With DFT (PBE), we obtain for tetragonal HfWS5 (No. 107) (at 3 GPa) a computed electronic band gap of 0.0 eV.

Calculations on herzenbergite (stannous sulfide) (+1% uniaxial strain along [001], other dimensions held) with rev-vdW-DF2 yield an average nearest-neighbour interatomic distance of 2.651 angstrom, a shortest S–neighbor distance in the first coordination shell of 2.651 angstrom and a distance from S to its farthest first-shell neighbor of 2.693 angstrom.